Computed values

KRbLaYTeS3 [Pm] / r2SCAN / density 3.857 g/cm³ / mean distance to the nearest neighbour 2.957 Å / lattice constant a 7.412 Å / lattice constant b 4.293 Å / lattice constant c 8.285 Å / β of the conventional cell 109.8 °
wurtzite GaN, +1.2% axial strain in the [11-20] direction / HSE06 / calculated band gap 3.18 eV; vs expt.: unstrained GaN (hexagonal, P63mc): band gap = 3.36 eV (300 K)
stannite Cu2CdSiTe4 [I-42m], +2% biaxial strain in the (110) plane / SevenNet-l3i5+D3(BJ) (machine-learned potential) / lowest optical phonon at the zone centre (negative if imaginary) 41.23 cm⁻¹
L11 NiCu [R-3m] / r2SCAN / highest zone-centre vibration of the computed cell 294.7 cm⁻¹
KRbPo [I-4m2] / HLE17 / calculated band gap 2.57 eV
Ta3NbCN3 [Pm] / PBEsol / formation energy -1.09 eV/atom
AgLi3Br4 [I-42m] / r2SCAN / mean electron effective mass 0.39 m_e
ZnRb2GeTe4 [I-42m] / r2SCAN (remark: without LO-TO splitting) / highest zone-center phonon frequency 232 cm-1